Calculated properties

- O-deficient site (V_O) with 2 H added, close to the a-Al₂O₃/a-InGaZnO₄ interface, d_int = 5.1 Å (in a-Al₂O₃, from interface #2): DFT-HSE06 (remark: one site in one model; includes a wider rearrangement of the stack; a lower structure may be missing; the passivant doesn't stay bonded at the defect; an unsure charge correction; not checked against measurements) energy gained by binding 2 separate interstitial H atoms from 5.2 Å into a-Al₂O₃ (positive if bound), EF at the top of the a-InGaZnO₄ valence band -0.13 eV, BE (positive if bound) vs. 2 separate interstitial H 5.2 Å into a-Al₂O₃, EF at the a-InGaZnO₄ gap centre -0.13 eV, interstitial-H binding energy (positive if bound) relative to 2 separate H_i 5.2 Å into amorphous Al₂O₃, Fermi energy at the a-InGaZnO₄ CBM -0.13 eV